Calculations on B_i in cubic dysprosia (μ_B − μ_B(elemental) = 0 eV) with r2SCAN with HSE06 band edges (remark: a lower state may be missing; the guest's 4f shell is frozen; not checked against measurements) yield a formation energy at the VBM for charge state +3 of -8.52 eV, a formation energy at the VBM for charge state +1 of -0.82 eV, a formation energy at the VBM for charge state 0 of 3.69 eV and a formation energy at the VBM for charge state -1 of 8.60 eV.